ωB97M-V/SMD//B3LYP-D4 with no outer waters gives [YCl2(H2O)6]⁺ dissolved in water (dodecahedral geometry, singlet state) an Y–Cl Wiberg bond index (min) of 0.58, a largest WBI among the Y–Cl bonds of 0.59, a lowest Y–OH2 Wiberg bond index of 0.29 and a highest WBI among the Y–H2O bonds of 0.32.